Computed values

graphene-adsorbed WF6 (free-standing sheet, no substrate), coverage 0.77 per nm², intact by RPBE-D3//r²SCAN+rVV10 (remark: not checked against measurements) -> electronic adsorption energy ΔE_ads, exothermic negative -0.35 eV
TiN (space group Fm-3m), Ag on N's site, rich limits set by the pure elements or spontaneous vacancies, ignoring other compounds by RPBE on r²SCAN geometries (remark: not checked against measurements) -> solution energy of Ag under Ti-rich conditions, relative to bulk Ag 5.82 eV, solution energy of Ag under N-rich conditions, relative to bulk Ag 7.59 eV
A-La2O3, V_O, in its lowest form at each charge by r2SCAN (remark: not checked against measurements) -> V_rel (q = 0) 6.7 Å3, slope of the defect formation energy versus biaxial strain in the (001) plane (tensile positive) for charge state 0 -58 meV/%, strain derivative of the defect formation energy under uniaxial tension along [100], charge state 0 -11 meV/%
single-electron reduction of the [Ni(OH)2(H2O)4]⁺ cation to its neutral form in water by LC-ωPBE-D3(BJ)/SMD//B3LYP-D4 with no outer waters and a literature proton hydration energy (remark: the same calculation in ωB97M-V/SMD missed its lab check; the method's mean absolute error on like measurements is 0.44 V) -> E°_red (vs. SHE) 1.37 V
monoclinic InGaZnO4 (space group #10), Sn_Ga-H_i complex, with its cations ordered, net spin 1 μB at charge +1 and 0 μB at charge 0, in a metastable form at charge +1 by HSE06 (remark: one charge is never the lowest (negative U); the pair isn't bound at some charges; such values missed their lab check) -> Franck–Condon relaxation energy in charge state +1 after a vertical transition from charge state 0 1.11 eV, Franck–Condon relaxation energy in charge state 0 after a vertical transition from charge state +1 1.61 eV
cubic BN (space group #216), in shear on (111) along [11-2], other stresses relaxed by r2SCAN -> length of the most stretched B–N bond at 17.5% shear strain 1.628 Å, length of the most stretched B–N bond at 21% shear strain 1.643 Å, length of the most stretched B–N bond at 24.5% shear strain 1.658 Å, length of the most stretched B–N bond at 28% shear strain 1.675 Å, length of the most stretched B–N bond at 30.6% shear strain 1.683 Å, length of the most stretched B–N bond at 31.5% shear strain 1.702 Å
O2 dissociation (O2* → 2 O*) on Ir(111) with 2.9 preadsorbed CH2CHCH2 per nm², 1.03 nm² cell by RPBE//rev-vdW-DF2 (remark: any barrier to entering the layer is left out) -> energy of the activated complex relative to the reactant in the gas phase -0.73 eV
the gas-phase dissociation YCl2I → YCl2 + I by PBE0-D3(BJ)//ωB97X-D3(BJ) (remark: not checked against measurements) -> BDE(0 K) 3.84 eV
N_O in amorphous In-Ga oxide (In:Ga = 1:1), at an O site originally bonded to Ga at 1.83 Å, In at 2.09 Å, In at 2.10 Å by HISS (remark: a learned potential made the glass; not checked against measurements, and a related check on crystals missed; a single hole may be bound too weakly; one site in one model; includes a lasting rearrangement of the glass) -> (+/0) defect level below the bottom of the conduction band 2.75 eV, (+/0) defect level above the top of the valence band 0.75 eV
the reaction SiH3N(CH3)2* → SiH2N(CH3)2* + H* on Si-terminated C49-TiSi2(021) (axes a < c < b) by r²SCAN+rVV10//rev-vdW-DF2 (remark: the same calculation in rev-vdW-DF2 missed its lab check; the surface itself rearranges) -> activation barrier relative to the adsorbed reactant 0.08 eV, energy of the activated complex relative to the reactant in the gas phase -1.29 eV
tetragonal polymorph of ZrO2 (P42/nmc) with 6.25% of its cation sites taken by Gd and 6.25% by Ta, stress-free, one quasi-random Zr28Gd2Ta2O64 cell by r²SCAN+rVV10 -> average Born effective charge of Gd 4.09 e, average Born effective charge of Zr 5.45 e, average Born effective charge of Ta 6.16 e, average Born effective charge of O -2.71 e
In-Ga-Zn oxide (amorphous, 5:1:6 metal atomic ratio), O atom (bonded to 2 In and 2 Zn; 2.83 Å from the defect) at an O vacancy (charge 0; the missing O was bonded to 1 In, 1 Ga and 2 Zn; nearest metals Ga at 1.7 Å, In at 1.8 Å, Zn at 1.9 Å, Zn at 2.8 Å and Zn at 2.9 Å) by r2SCAN (remark: such values missed their lab check; a learned potential made the glass) -> ¹⁷O quadrupole coupling constant (C_Q) 2.18 MHz, asymmetry ηQ of the quadrupole coupling tensor 0.77
a-In-Ga-O (cation ratio In:Ga = 1:2), Ga atom (bonded to 4 O; to 5 O without the defect; 2.58 Å from the defect) at an O vacancy holding two H (charge +2; as one H on metal and a hydroxyl; the missing O was bonded to 1 In and 2 Ga; nearest metals Ga at 1.8 Å, In at 2.1 Å, Ga at 2.2 Å, In at 3.3 Å and Ga at 3.6 Å) by r2SCAN (remark: not checked against measurements; a learned potential made the glass; the structure isn't a minimum in HSE06; without the cell's charged background, about 0.2 eV higher per unit of positive charge; with the core hole its sign may differ) -> Ga 1s binding energy shift in the initial-state approximation, relative to the Ga mean in the pristine film 0.26 eV, initial-state Ga 1s core-level binding energy shift relative to the same atom in the defect-free structure 0.11 eV
surface step CCHCHC* + O* → CCHCC* + OH* on the (110) face of molybdenum by rev-vdW-DF2 (remark: not checked against measurements) -> ΔE_rxn (species adsorbed separately) 1.10 eV
In-Ga-Zn oxide (amorphous, 2:1:1 metal atomic ratio), O atom (bonded to 2 In and 1 Ga; 3.39 Å from the defect) at an O vacancy (charge 0; the missing O was bonded to 3 In and 1 Ga; nearest metals In at 1.8 Å, Ga at 1.9 Å, In at 2.6 Å, In at 3.4 Å and In at 3.6 Å) by r2SCAN (remark: not checked against measurements; a learned potential made the glass; with the core hole its sign may differ) -> O 1s binding energy shift in the initial-state approximation, relative to the O mean in the pristine film 0.00 eV, initial-state O 1s core-level binding energy shift relative to the same atom in the defect-free structure 0.07 eV
isolated neutral Hf–Ir atom pair, lowest electronic state found, classical scattering by the repulsive part of the potential, by centre-of-mass energy by scalar-relativistic PBE0 (remark: not checked against measurements) -> σm at 100 eV 5.01 Å², σm at 300 eV 3.47 Å², σm at 1000 eV 2.13 Å², σm at 3000 eV 1.27 Å²